PET-OMAD-S (machine-learned potential) run on TiPd6In (space group P4/mmm), neutral Pd vacancy (next to 2 In, 8 Pd and 2 Ti), 32-atom cell, from the pure elements finished: formation energy = 1.77 eV
HSE03 run on tetragonal AlHf5Pb2 (101) surface (space group I4/mcm), 7.4 Å thick film finished: theoretical bandgap = 0.00 eV
DFT-HSE06 run on Rb2TaF2Br4 (space group C2/m) finished: DOS within ~0.2 eV of E_F = 0.452 states/eV per atom
DFT-HSE06 run on SnSi2Ge3 (space group Pmm2), Al substituting for Sn (site 2 of 2), 1 in 8 finished: energy of substitution = 0.17 eV
DFT (LDA) run on Nb2Pt2SSe3Te4, two-dimensional (2D) nanosheet finished: E_f = -0.37 eV per atom
DFT-PBEsol run on hexagonal Ge3Y5 (space group P63/mcm), Sc atom occupying a Ge lattice site (Sc_Ge), 8.33% Sc-doped finished: DOS within ~0.4 eV of E_F = 0.822 states/eV per atom
DFT-r2SCAN run on paraelectric PS3Sn, Se atom occupying a P lattice site (Se_P), substitution level 1/8 (remark: doubtful: the cells may differ in a second way, such as a distortion that only some of them made, so their differences needn't come from the stated change) finished: theoretical largest energy gap near the Fermi level = 1.361 eV, theoretical electronic gap between occupied and empty levels = 0.530 eV
DFT-r2SCAN run on monoclinic AlCl4Ga (001) surface (space group P21/c), 4.7 Å thick film finished: surface energy σ = 0.05 J m⁻²